Simulation summary

Ti2W (space group P21/m, no. 11)
functional: r2SCAN
minimum distance between any two atoms: 2.681 Å

SrMg2Bi2 (space group C2/m, no. 12)
functional: r2SCAN
minimum distance between any two atoms: 2.940 Å